Computed values

Q: What does binary-encounter-Bethe (BEB) theory on Hartree-Fock orbitals with an ωB97M-V threshold give for gaseous YCp2 (name: bis(cyclopentadienyl)yttrium) (remark: not checked against measurements; Hartree-Fock's electronic state may differ from DFT's)?
A: The electron-impact ionization rate coefficient (Maxwellian electrons, kT = 2 eV) is 5.9e-15 m³/s, the electron-impact ionization rate coefficient (Maxwellian electrons, kT = 3 eV) is 2e-14 m³/s, the electron-impact ionization rate coefficient (Maxwellian electrons, kT = 5 eV) is 6.9e-14 m³/s and the electron-impact ionization rate coefficient (Maxwellian electrons, kT = 10 eV) is 2.4e-13 m³/s.

Task: estimate the ωB97M-V//ωB97X-D3(BJ) result for SrCl2⁺ → SrCl⁺ + Cl (gas phase) (remark: not checked against measurements).
Answer: dissociation energy at 0 K 1.17 eV

Task: estimate the transition-state theory on PBE0-D3(BJ) on r2SCAN+rVV10 geometries result for one He atom in amorphous-phase HfO2 (remark: not checked against measurements; a learned potential made the glass; uncertain by an order of magnitude or more; a real film may be far more permeable; in some cells the top is approximate, as no saddle converged).
Answer: log10 of the permeability in mol/(m s Pa) (dilute gas, 25 °C, median over 5 cells) -45.5, log10 of the permeability in mol/(m s Pa) (dilute gas, 200 °C, median over 5 cells) -33.7 and log10 of the permeability in mol/(m s Pa) (dilute gas, 400 °C, median over 5 cells) -27.7

Q: What does transition-state theory on rev-vdW-DF2//r2SCAN+rVV10 give for the reaction [C5H7O2]* + Mo(CO)6 → [C5H7O2]Mo(CO)5* + CO at a full inhibitor layer of acetylacetone (enol) (bound by Hacac + OH* → C5H7O2* + H2O; 3.6 per nm²) on a-Al2O3 with an OH site density of 7.2 sites/nm² (surface cell area 1.11 nm², p = 10 Pa) (remark: not checked against measurements; one patch of a glass that a learned potential made; the slab has a lower form; with estimated vibrations)?
A: The Arrhenius activation energy of the reaction from the adsorbed state (250 °C) is 1.21 eV, the log10 of the rate constant of the reaction from the adsorbed state in s⁻¹ (250 °C) is 1.2, the log10 of the reverse rate constant in s⁻¹ (250 °C) is 9.5 and the log10 of the reaction probability per collision (250 °C) is -12.8.

Q: What does r2SCAN+rVV10 give for the reaction Ru(EtCp)2 → C14H17Ru* + H* (by C-H scission; Ru(EtCp)2 = bis(ethylcyclopentadienyl)ruthenium) at a full inhibitor layer of ethanol (bound by EtOH → C2H5O* + ½ H2; 5.7 per nm²), less one molecule per cell, on clean Ru(0001) surface (1.57 nm² supercell) (remark: an unconfirmed saddle; the inhibitors move aside, over an unknown barrier)?
A: The Bader charge of the reacting Ru atom at the transition state is 0.10 e, the Bader charge of the reacting C atom at the transition state is -0.26 e and the Bader charge of the reacting H atom at the transition state is -0.02 e.

Task: estimate the HSE06 at r2SCAN's lattice result for an aluminum substitutional on silicon paired with an aluminum substitutional on silicon (AlSi–AlSi) in sinoite (disilicon dinitride oxide) (charge -1, C1 symmetry, atom: the defect's Al, with 1 O and 3 N as neighbours).
Answer: single-atom (Einstein) wavenumber (stiffest axis, with all other atoms held) 596 cm-1

Q: What does G₀W₀@r2SCAN + r2SCAN relaxation energies give for a lead substitutional on aluminum (PbAl) in CuAu-ordered Ga0.5Al0.5As (ordered alloy) (remark: spin-orbit coupling matters here, and is left out; not converged with the cell's size; not checked against measurements)?
A: The transition level above valence band (+1/0) is 1.50 eV.

Q: What does DFT-r2SCAN give for Ca2MgPt2 in Immm (remark: not checked against measurements)?
A: The share of the projected density of states at the Fermi level (Pt p orbitals) is 11 % and the share of the projected density of states at the Fermi level (Pt d orbitals) is 14 %.